Calculated properties

With optB86b-vdW, we obtain for a 6-layer stack of BN in Ab Bc Ab Bc Ab Bc stacking (bottom-up stacking notation, uppercase anions) (remark: not checked against measurements; this method probably binds layers somewhat too strongly) a binding energy per interface between layers of 25.67 meV/Å².

Calculations on a stack of 6 WSe2 monolayers in AbA/BcB/AbA/BcB/CaC/BcB order from the bottom (bottom-up stacking notation, uppercase anions) with rev-vdW-DF2 (remark: not checked against measurements; sensitive to the choice of valence shells) yield a binding energy per interface between layers of 22.50 meV/Å².

Calculations on an antiparallel CdI2-type CaCl2 bilayer, AbC AcB → AbC BaC interlayer sliding (bottom-up stacking notation, uppercase anions) with optB86b-vdW (remark: not checked against measurements; this method probably binds layers somewhat too strongly) yield an interlayer binding energy E_b of 13.46 meV/Å², a potential energy barrier for sliding one layer over the other of 16.90 meV per unit cell and an area-normalized sliding barrier of 1.180 meV/Å².

With r2SCAN+rVV10, we obtain for a 4-layer stack of GaSe in AbbA BccB CbbC BccB stacking (sites lettered from the bottom, anions in capitals) (remark: not checked against measurements) a binding energy per interface between layers of 15.03 meV/Å², a dipole potential step (upper vacuum relative to lower vacuum) of -19.1 mV and a 2D polarization P_z (+z upward, normal to the layers) of -0.169 pC/m.